First-principles data

hydroxylated low-cristobalite SiO2(101) with 4.9 non-geminal silanols per nm², etch step (*O)3Si(OH) + HI(g) → (*O)3SiI + H2O(g) (HI replacing OH), 1.63 nm² cell by transition-state theory on ωB97M-V//r2SCAN+rVV10 (remark: r2SCAN+rVV10 missed its lab check on barriers) → log10 of the gas-surface reaction rate per open site in s⁻¹ at 1 Torr and 25 °C, gas phase as the initial state -12.9, log10 of the gas-surface reaction rate per open site in s⁻¹ at 1 Torr and 250 °C, gas phase as the initial state -6.5, log10 of the gas-surface reaction rate per open site in s⁻¹ at 1 Torr and 600 °C, gas phase as the initial state -3.1, log10 of the rate coefficient in s⁻¹ for crossing the activation barrier from the adsorbed state, 25 °C -5.4, log10 of the rate coefficient in s⁻¹ for crossing the activation barrier from the adsorbed state, 250 °C 2.2
a-InGaZnO4 functionalized with OH at 6.9 groups/nm², Cl atom (bonded to Zr; accepting an H bond from O; Cl-Zr 2.59 Å; one of 3 alike) of intact adsorbed ZrCl4, coverage 0.86 per nm² by HSE06 ΔSCF on r2SCAN+rVV10 geometries (remark: not checked against measurements; one small patch, and a learned potential made the glass; the surface is metastable, as it has a lower form; a bond of the surface opens) → Cl 2p3/2 XPS chemical shift referenced to the Cl atom bonded to Zr in the free ZrCl4 molecule -3.35 eV
amorphous In-Ga-Zn-O (In:Ga:Zn = 1:2:1), O atom (bonded to 3 Ga at 1.84 to 1.93 Å) (the lower in coupling of 2 such), defect-free, quenched sample 3 by r2SCAN with semicore states (remark: such values missed their lab check; a learned potential made the glass) → ¹⁷O NMR quadrupolar coupling parameter C_Q 4.55 MHz
orthorhombic C1 Mo2 (No. 60), interstitial Co (Co_i) diffusion, axes a < c < b by HSE06 on r2SCAN geometries (remark: not checked against measurements; a lower path may be missing; a hybrid on so coarse a k-mesh is unreliable in a metal) → migration energy in the (010) plane 0.97 eV
MoSi2 thermal ALD with alternating MoBr4 and SiH3Cl pulses, MoBr4 first, on Si-terminated tetragonal MoSi2(112), doses: 10 Pa for 2 s then 100 Pa for 10 s, with 5 s purges by a mean-field microkinetic model on optB88-vdW//rev-vdW-DF2 (worse than guessing on published processes) (remark: this model missed its lab check; growth from the precursor alone may be false; some by-products' volatility is assumed; no growth of MoSi2, with solid MoBr2 favoured; that may be false, as this functional puts deposition too far uphill; not yet steady) → net Mo GPC at 200 °C 0.0074 atoms/nm², net Si GPC at 200 °C 0.00 atoms/nm²
second transition state (TS2) for breaking the Si-N bond of the Si3N4 model cluster Si(NH2)2F-NHSiH3 with HF2⁻(aq), no further explicit waters, etchant at 1 mol/L, associative path; at this point: H transfer by B3LYP-D4/C-PCM → Si(central)–N(leaving) bond length 1.779 Å, magnitude of the imaginary vibrational frequency 434 1/cm
aqueous half-reaction [MoO3Cl]⁻ + H2O + e⁻ ⇌ [MoO2Cl(OH)2]²⁻ by r2SCAN-D4/SMD//B3LYP-D4 with 12 explicit outer waters (remark: the method's mean absolute error on like measurements is 0.30 V) → E° vs SHE -0.59 V
aqueous cleavage of the Hf-O bond of Hf(OH)3-OAl(OH)2(H2O) (a cluster model of doped or mixed HfO2) by acid hydrolysis with H3O⁺, 3 further explicit waters, etchant at 1 mol/L, hydrolysis by r2SCAN-D4/SMD//B3LYP-D4 (remark: this method missed its lab check; includes the metal's uptake of water; the metal may hold too few waters; forms with a further bridge, which can be much lower, were left out) → G(reactant complex) − G(separated reactants) at 25 °C -89.6 kJ/mol, relative Gibbs free energy of the Hf–O cleavage TS at 25 °C (separated reactants = 0) -46.9 kJ/mol, relative Gibbs energy of the post-reaction complex (25 °C, separated reactants as zero) -76.2 kJ/mol
bare TiN(100), full inhibitor layer of ethanethiol (bound by EtSH → C2H5S* + ½ H2), 1.78 nm² cell, 5.0 molecules per nm² by r2SCAN+rVV10 → mean d(S-Ti) of the bonds to the surface 2.50 Å, Bader charge of the largest adsorbed moiety of a molecule, averaged over the molecules -0.50 e, Δμ_z of the cell relative to the uninhibited surface, with z along the outward normal and positive meaning positive end outward -1.35 e Å
gas-phase dissociative ionization e⁻ + TiMeF → TiF⁺ + CH3 + 2 e⁻ by CCSD(T)//ωB97X-D3(BJ) (remark: not checked against measurements) → 0 K thermochemical threshold energy 9.77 eV
cyclo[C(CH)CCCCHCH]_ad + O_ad → cyclo[C(C)CCCCHCH]_ad + OH_ad on the (10-15) surface of Ru by harmonic transition-state theory on r2SCAN+rVV10//rev-vdW-DF2 (remark: the same calculation in rev-vdW-DF2 missed its lab check on barriers) → log10 of the forward rate coefficient in s⁻¹ per surface site at 200 °C, for unit coverages of the reactants -3.5, log10 of the forward rate coefficient in s⁻¹ per surface site at 300 °C, for unit coverages of the reactants -0.6, log10 of the forward rate coefficient in s⁻¹ per surface site at 400 °C, for unit coverages of the reactants 1.4, log10 of the reverse rate coefficient in s⁻¹ per surface site at 300 °C, for unit coverages of the reacting species 1.4
gaseous WCl5(SMe), name: pentachloro(methanethiolato)tungsten by B2GP-PLYP-D3(BJ)//ωB97X-D3(BJ) (remark: not checked against measurements) → vertical ionisation energy (VIE) 9.53 eV, ionization energy (adiabatic, cation rearranged) 8.92 eV, vertical electron affinity EA_v 3.40 eV, electron affinity E(optimized neutral) − E(optimized anion) 3.72 eV, vertical electron detachment energy of the anion 3.78 eV